First-principles data

When NF3 on the chlorinated monoclinic HfO2 (-111) surface (Cl: 2.3 terminal, 6.9 bridging per nm²) (coverage 0.76 per nm², intact) is calculated with RPBE-D3//r2SCAN+rVV10 (remark: not checked against measurements), the adsorption energy, defined as E(adsorbate/surface) − E(surface) − E(free adsorbate) is -0.11 eV.

When cadmium-doped c-BN (F-43m) (Cd on 1.56% of B sites, 1.3×10²¹ Cd atoms per cm³) (periodic array of neutral dopants, at the undoped r2SCAN lattice, no spin-orbit coupling) is calculated with HSE06 on r2SCAN geometries (remark: not checked against measurements), the valence-band velocity renormalisation factor relative to the pristine band, unfolded, at one hole per dopant is 0.89, the retained spectral weight of the unfolded valence band at the energy corresponding to one hole per dopant is 72 %, the share of the band on Cd in the valence band at the level that one hole per dopant would reach is 2.7 % and the percentage of valence-band character on the replaced atom in the pristine host at the Fermi energy set by one hole per dopant is 0.3 %.

We ran DFT (PBEsol) on the band of the bend of OH bonded to Hf and Si (mixed with the Si-O stretch of OH bonded to Si; bend of OH bonded to Si; the higher in wavenumber of 2 such; 2 modes per cell) at the reacting site before the step Hf-O-H* + ZrCl4 → Hf-O-ZrCl3* + HCl (earlier: HfCl4 binds at O-H and loses Cl as HCl, then H2O replaces the grafted group's Cl with OH, releasing HCl (three times)) on α-cristobalite SiO2(101) with a single-silanol density of 4.9 nm⁻² (1.6 nm² cell) (remark: such values missed their lab check in r2SCAN+rVV10) and found that its harmonic freq. (intensity-weighted avg.) is 973 cm-1.

When the band of the antisymmetric C-H stretch of CH2 bonded to C and Zn (mixed with the antisymmetric C-H stretch of CH3 bonded to C; one mode per cell) at the reacting site after the step ZnEt2 → ZnEt* + Et* on uncovered (110) face of molybdenum (1.1 nm² cell) is calculated with rev-vdW-DF2 (remark: such values missed their lab check in r2SCAN+rVV10; the product may have lower forms), the ν̃_harm is 2969 cm-1.

When a pair made of a Ge vacancy and a F-for-O substitution in α-quartz GeO2 (charge -1, atom: Ge with 1 F at 1.72 Å and 3 O at 1.74 to 1.75 Å, 1.7 Å from the defect) is calculated with r2SCAN ΔSCF (remark: such values missed their lab check), the Ge 2p binding energy shift with respect to the pristine bulk is -0.08 eV, the Ge 2p initial-state CLS vs. defect-free bulk is -0.25 eV and the final-state term of the Ge 2p CLS (referenced to the defect-free bulk) is 0.17 eV.

When W(CH2)(CH3)5_ads on tungsten (110) is calculated with RPBE//rev-vdW-DF2 (remark: the same calculation in rev-vdW-DF2 missed its lab check; some starts fell apart, so it may be short-lived), the formation energy referenced to solid W and gas-phase CH4 and H2 is 6.84 eV.

We ran DFT (r2SCAN) on an O vacancy near the interface of orthorhombic Hf0.5Zr0.5O2(100) on amorphous Al2O3 (5.8 Å into the orthorhombic Hf0.5Zr0.5O2 from interface 2, at a site bonded to 2 Hf + 1 Zr, Fermi level at the VBM of orthorhombic Hf0.5Zr0.5O2, against O2 molecules) (remark: one site in one model; not checked against measurements) and found that its defect formation energy in charge state +2 is 0.43 eV, its defect formation energy in charge state +1 is 3.37 eV and its defect formation energy in charge state 0 is 6.75 eV.

When GaS (space group P63/mmc) (β-GaS-type structure, in tension along [0001], other stresses relaxed) is calculated with r2SCAN+rVV10 (remark: the structure may change to another form before the highest stress), the tensile stress (true) at 10% extension is 1.17 GPa and the tensile stress (true) at 12.5% extension is 1.06 GPa.

We ran HSE06 on r2SCAN geometries on an O atom (bonded to 2 Ga and 1 Zn; 2.94 Å from the defect) at an O vacancy holding one H (charge +1; as H on metal; the missing O was bonded to 3 Ga; nearest metals Ga at 1.8 Å, Ga at 2.1 Å, Ga at 2.9 Å, Ga at 3.1 Å and Ga at 3.7 Å) in amorphous Ga-Zn-O with Ga:Zn = 5:1 (remark: such values missed their lab check; a learned potential made the glass; includes a lasting rearrangement of the glass) and found that its ¹⁷O C_Q is 5.84 MHz.

We ran r2SCAN+rVV10 on r2SCAN geometries on the recoil ejection of F from the surface of initially clean Al(111) with 3.6 F atoms added per nm² (kick along the outward normal to the F atom, which has 1 F-Al bond to the surface and is outermost, 0.83 nm² cell at 0 K) (remark: the same calculation in r2SCAN missed its lab check on differences between elements' cohesive energies) and found that its E_removal (neutral F to infinite separation, unrelaxed) is 6.57 eV.

We ran DFT (r2SCAN) on an O atom (neighbours Ga at 1.85 Å (which has 4 O), Ga at 1.94 Å (5 O), Ga at 2.05 Å (5 O); 2.5 Å from the defect) at an O vacancy (charge +2; the missing O was bonded to 3 Ga; nearest metals Ga at 2.2 Å, Ga at 2.5 Å, Ga at 2.5 Å, Ga at 3.0 Å and Ga at 3.6 Å) in amorphous Ga2O3 (remark: not checked against measurements; a learned potential made the glass; without the cell's charged background, about 0.2 eV higher per unit of positive charge; with the core hole its sign may differ) and found that its initial-state O 1s core-level shift (CLS) from the mean O binding energy in the defect-free film is -0.53 eV and its initial-state ΔBE(O 1s) vs. the same atom without the defect is -0.70 eV.

We ran RPBE on N2H4 on clean Ni(111) (coverage 1.20 per nm², intact) (remark: the same calculation in r2SCAN+rVV10 missed its lab check) and found that its adsorption energy, defined as E(adsorbate/surface) − E(surface) − E(free adsorbate) is -0.48 eV.